Simulation summary

* CuPd2Al4 (Cmmm): WC mean density of states in a window of roughly ±0.2 eV centred on E_F 0.275 states/eV per atom
* YLuVAsO8 (I-4m2): PBEsol E_f -2.75 eV/atom
* CdAlAsSe (R3m): r2SCAN lowest optical phonon frequency at Γ (imaginary shown as negative) 52.25 cm-1, orientationally averaged electronic relative permittivity ε_r,∞ 7.462, directionally averaged long-wavelength refractive index 2.732
* BaCd2F6 (Immm): HSE06 theoretical bandgap 5.78 eV